Computed values

When Cs2Se3 (Cmc2_1, orthorhombic) is calculated with HSE06 with spin–orbit coupling, the undoped Seebeck coefficient with scattering by density of states (900 K) is -927 μV/K.

When Cd2ZnSe3 (Imm2, orthorhombic) is calculated with HSE06 with spin–orbit coupling, the undoped Seebeck coefficient with scattering by density of states (900 K) is -896 μV/K.

When Zn2Sn2As3P (C2, monoclinic) is calculated with HSE06 with spin–orbit coupling, the undoped Seebeck coefficient with scattering by density of states (600 K) is -790 μV/K and the undoped Seebeck coefficient with scattering by density of states (900 K) is -521 μV/K.

We ran r2SCAN with spin–orbit coupling on Ta2NiRuSn2 (I-42d, tetragonal) (remark: The undoped crystal's own electrons and holes change the coefficient by 10 μV/K or more up to 10¹⁹ per cm³ at 600 K and up to 10²⁰ at 900 K, and the second set's often at heavier doping and lower temperature too. Those values, of which some even have their sign reversed, hang on the gap, and on giving electrons and holes the same relaxation time. HSE06 gives these bands a gap of 0.64 eV) and found that its undoped Seebeck coefficient with scattering by density of states (300 K) is 389 μV/K, its undoped Seebeck coefficient with scattering by density of states (600 K) is 147 μV/K and its undoped Seebeck coefficient with scattering by density of states (900 K) is 3 μV/K.